Formula, System, Functional, Remark, Result
(101) surface of α-cristobalite SiO2 with a single-silanol density of 4.9 nm⁻², "C atom (bonded to 3 H and Ga; one of 2 alike) of intact adsorbed GaMe2Cl, surface coverage 0.61 nm⁻²", r2SCAN on r2SCAN+rVV10 geometries, -, ground-state QTAIM charge of C -0.41 e; q_Bader(C) with the core hole (hole charge included) -1.22 e; Bader electrons gained by the adsorbate upon core-hole creation (overestimates the charge transfer) 0.07
"fluorinated monoclinic HfO2(001), with 7.6 bridging F per nm²", "surface Hf atom (bonded to 2 F and 3 O, and to 2 F of the adsorbate; 0.8 Å below the adsorbate-free surface's top heavy atom) beside reacted F2 (split into 2 × F (on Hf)), coverage 0.95 per nm²", PBEsol ΔSCF on r2SCAN+rVV10 geometries, "its lab check passed, but had no case like this; one of several forms of this termination; the surface is metastable, as it has a lower form; other products may be lower; less sure for a transition metal in a compound", XPS chemical shift of Hf 4f7/2 from the substrate component 0.73 eV